Calculated properties

monoclinic HfO2 (P21/c), Mn on Hf's site, charge -2, 5 unpaired electrons; hybrid DFT (HSE06); d$_{NN}$(Mn–O): 2.08 Å; radial force constant of the shortest Mn–O pair: 3.9 eV/Å²; interatomic distance r_Mn–O (2nd nearest O): 2.10 Å; bond-stretching force constant between manganese and its 2nd closest oxygen atom: 3.1 eV/Å²; d(Mn–O) for the 3rd nearest O atom: 2.20 Å; k$_{stretch}$(Mn–O) for the 3rd nearest O: 1.2 eV/Å²